Calculated properties

Compound & Symmetry & Case & Functional & Remark & Result \\
\hline
clean (0001) surface of ruthenium & - & C atom (bonded to H and 2 C, and to Ru of the surface; one of 3 alike) of intact adsorbed aniline, 0.99 nm⁻² coverage & r²SCAN ΔSCF on r²SCAN+rVV10 geometries & not checked against measurements & core-level C 1s binding-energy shift (relative to C bonded to H and 2 C in gaseous aniline, a mean over 3 such atoms, after adding the adsorbate-free surface's work function) -0.21 eV; initial-state part of the C 1s shift (relative to C bonded to H and 2 C in gaseous aniline, a mean over 3 such atoms, after adding the adsorbate-free surface's work function) 2.41 eV; final-state (screening) part of the C 1s shift (relative to C bonded to H and 2 C in gaseous aniline, a mean over 3 such atoms, after adding the adsorbate-free surface's work function) -2.62 eV \\
tetragonal rutile stannic oxide & - & complex of F at the O position and N at the O position, charge +1, spin 1/2, about C2v symmetry, nucleus: O with 3 Sn at 2.07 Å, 2.94 Å from the atom with the most spin, mean of 4 alike & DD-PBE0 on HSE06 geometries & - & ¹⁷O A_iso -0.17 MHz; ¹⁷O anisotropic hfi parameter (A∥ − a)/2 -1.56 MHz; quadrupolar coupling constant χ of oxygen-17 6.39 MHz; atomic spin population (Voronoi partitioning) 0.006 electrons \\
MoO2Cl2/CH3OH thermal ALD process for Mo on Mo(111) & - & doses: 10 Pa for 2 s then 100 Pa for 10 s, with 5 s purges & a mean-field microkinetic model on optB88-vdW//rev-vdW-DF2 (worse than guessing on published processes) & this model missed its lab check; no growth of Mo; that may be false, as this functional puts deposition too far uphill & net Mo GPC at 300 °C 0.12 atoms/nm² \\
amorphous Ga2O3 & - & O atom (bonded to 3 Ga; 2.19 Å from the defect) at an O vacancy with one H 2.5 Å away (charge -1; as H on metal; the missing O was bonded to 3 Ga; the metals nearest to the vacant site are Ga at 1.1 Å, Ga at 1.6 Å, Ga at 2.5 Å, Ga at 3.1 Å and Ga at 3.4 Å) & r²SCAN & not checked against measurements; a learned potential made the glass; metals trap two of the electrons; without the cell's charged background, about 0.2 eV higher per unit of positive charge; with the core hole its sign may differ & O 1s binding energy shift in the initial-state approximation, relative to the O mean in the pristine film -0.02 eV; O 1s BE shift (initial state only, same atom, defective minus pristine) 0.00 eV \\
the reaction SiFN(CH3)2* → N(CH3)2* + SiF* on Co/Si-terminated CoSi2(110) & - & - & RPBE//rev-vdW-DF2 & not checked against measurements; the surface itself rearranges & reaction energy at infinite separation of the adsorbed species -0.79 eV \\
Ge(111) covered by 1 ML H (one per top Ge atom) & - & etch step (*Ge)3Ge(NH2) + HF(g) → (*Ge)2GeF(NH2) + *GeH (HF breaking the Ge-Ge back bond), cell area 1.25 nm² & transition-state theory on rev-vdW-DF2//r²SCAN+rVV10 & r2SCAN+rVV10 missed its lab check on barriers; a higher saddle may lie on the way; a lower path may exist & base-10 logarithm of the forward rate per unoccupied site in s⁻¹, from the gas at 1 Torr, 25 °C -23.3; base-10 logarithm of the forward rate per unoccupied site in s⁻¹, from the gas at 1 Torr, 250 °C -12.1; base-10 logarithm of the forward rate per unoccupied site in s⁻¹, from the gas at 1 Torr, 600 °C -6.0; log10 of the kinetic constant in s⁻¹ for the adsorbed molecule passing over the barrier at 25 °C -23.1; log10 of the kinetic constant in s⁻¹ for the adsorbed molecule passing over the barrier at 250 °C -7.6; log10 of the kinetic constant in s⁻¹ for the adsorbed molecule passing over the barrier at 600 °C 0.7 \\
H2O2-induced oxidation in water of the Ge–Si linkage in a Ge(OH)F2–SiH3 cluster representing SiGe & - & with 3 extra water molecules treated explicitly, 1 mol L⁻¹ etchant, oxidation via a multistep mechanism & ωB97M-V/C-PCM//B3LYP-D4 & this method missed its lab check; in ωB97M-V/SMD it lies below a neighboring minimum, so is no barrier from that side & Gibbs free energy change from the isolated reactants to the second transition state (hydrogen transfer) at 25 °C -38.4 kJ/mol \\
wurtzite gallium(III) nitride & - & complex of Mg at the Ga position and Zn at the Ga position, charge 0, spin 1, about Cs symmetry, nucleus: Ga with 4 N at 1.91 to 1.96 Å, 3.88 Å from the atom with the most spin, mean of 2 alike & PBEsol on HSE06 geometries & probably depends on the cell's size; not a gapped ground state in this method; the isotropic part lacks core polarization & isotropic hyperfine parameter a(⁶⁹Ga) -12.8 MHz; axial hyperfine coupling constant b of ⁶⁹Ga (with A∥ = a + 2b) 0.95 MHz \\
decomposition of SiH4* to SiH3* + H* over silicon-terminated tetragonal WSi2(112) with preadsorbed oxygen (14.5 atoms/nm²) & - & A = 1.24 nm² & harmonic transition-state theory on r²SCAN+rVV10//rev-vdW-DF2 & the same calculation in rev-vdW-DF2 missed its lab check on clean surfaces' barriers; the layer has a lower arrangement that the search missed; the barrier may be too high, as the path starts above the reactants' lowest state; the surface itself rearranges; the layer rearranges into a higher form than its reference, and a lower one may exist; may include a further rebuilding of the surface & log10(sr) at 300 °C, with sr the reactive sticking coefficient without blocking by the layer -19.7 \\
Si0.5Ge0.5(100)-2×1 with one Cl saturating the dangling bond of each dimer atom & - & etch step (*Si)GeCl3 → *SiCl + GeCl2(g) (GeCl2 leaving; once the site has reacted with 2 HCl), cleaving the 2.15 and 2.43 Å bonds of the Ge initially bound to Cl (2.15, 2.15, 2.15 Å) and Si (2.43 Å), 1.22 nm² slab cell & HSE06-D3(BJ)//r²SCAN+rVV10 & includes the strain of a crowded layer; its k-points omit Γ, so the gap may be too wide; one random arrangement of the alloy & computed HOMO–LUMO gap of the thin slab before the step, including surface states 2.00 eV; highest occupied level of the slab relative to the vacuum level before reaction -6.61 eV; energy of the lowest unoccupied state of the initial slab, referenced to vacuum -4.61 eV; computed gap between the highest occupied and lowest unoccupied levels of the thin slab at the TS, including surface states 1.81 eV \\
hydroxylated monoclinic ZrO2(001) surface (7.5 bridging OH/nm²) & - & O atom (in C9H21O3Ti; bonded to C and Ti, and to Zr of the surface) of the adsorbed product of the step O-H* + Ti(OiPr)4 → O-Ti(OiPr)3* + iPrOH, 0.93 nm⁻² coverage & r²SCAN on r²SCAN+rVV10 geometries & the product may have lower forms & Q_Bader of O (ground state) -1.21 e; q_Bader(O) with the core hole (hole charge included) -0.74 e; adsorbate Bader electron gain in the core-hole state (overstates charge transfer) 0.21 \\
4H-carborundum & P6_3mc & complex of Be at the Si position and the F interstitial, 4H polytype, charge -1, C1 symmetry, local vibrational mode: the 3rd highest of 5, in a phonon gap & r²SCAN & its lab check passed, but had no case like this & harmonic vibrational frequency 713 cm⁻¹; harmonic wavenumber for ¹²C → ¹³C isotopic substitution at a site 1.80 Å from the Be atom of the defect 707 cm⁻¹ \\